| crystal | space group | functional | remark | CBM effective mass [m_0] |
|---|---|---|---|---|
| AgHg2ScSe4 | I-42m | hybrid DFT (HSE06) | - | 0.21 |
| Mg4TeS3 | P-43m | DFT (r2SCAN) | - | 0.33 |
| monoclinic YInNb₂O₈ | #3 | EV93 | - | 2.12 |
| rhombohedral SnAs₂Se₄ | #166 | hybrid DFT (HSE06) | - | 0.15 |
| monoclinic MgZnSb₂O₇ | #5 | r2SCAN+D3(BJ)-ATM | - | 0.32 |
| tetragonal Pb₄ZnS₅ | #119 | r2SCAN+rVV10 | - | 0.58 |
| MgCdZnS3 | Cm | mTASK | - | 0.29 |
| tetragonal NaIn₂SbTe₂ | #119 | DFT (PBEsol) | doubtful: the gap is so narrow that the bands may be inverted | 0.06 |
| LiTaPtZn | F-43m | DFT (LDA) | - | 0.32 |
| tetragonal AgHg₂AlSe₄ | #121 | mBJ | - | 0.13 |
| Ba3GeS3O2 | Cmm2 | PBEsol+D3 | doubtful | 0.65 |
| rhombohedral CdHgZn₂S₄ | #160 | DFT (PBEsol) | - | 0.10 |